1. Hf2O(AsO4)2 (space group Cmce): HSE06 calculated band gap 6.12 eV